DFT results

At the DFT-r2SCAN level, La3Cu2Sn2 (No. 71) shows a modulus of rigidity (G) of 25.5 GPa, a modulus of elasticity of 67.1 GPa, a Poisson ratio of 0.32, a density of 6.71 g/cm3, an incompressibility K of 60.2 GPa and a universal anisotropy index A^U of 0.95.
According to DFT-r2SCAN, PdPt6Sb (No. 123) has a L* of 84, a CIELAB a* (+ red, − green) of 0.00, a b* (CIELAB color) of 3 and a CIELAB chroma C* of 3.